{"compound": "tetragonal MgTi5Mn4", "space_group": "P4/mmm, tetragonal", "method": "r²SCAN", "plasma energy [eV]": 2.89, "rms Fermi velocity ⟨v_F²⟩^(1/2) [×10⁵ m/s]": 2.88, "ρ0 × λ [×10⁻¹⁶ Ω m²]": 19.1, "min. plasma freq. [eV]": 1.92, "largest principal value of ωp [eV]": 3.27, "electrical resistivity times electron mean free path (ρ·λ) for transport along the best axis [×10⁻¹⁶ Ω m²]": 14.9}